compound & case & method & remark & A_iso(¹³C) [MHz] & b(¹³C) (where A∥ = a + 2b) [MHz] \\
\hline
4H-SiC & Mg-on-Si substitution (MgSi), 4H polytype, charge -1, spin 1/2, on the quasi-cubic site of Si, about Cs symmetry, nucleus: C with 4 Si at 1.88 to 1.90 Å, 2.88 Å from the atom with the most spin, mean of 2 alike & r²SCAN on HSE06 geometries & in a test radical the isotropic part was over 25% off the all-electron value & 15.4 & 7.27 \\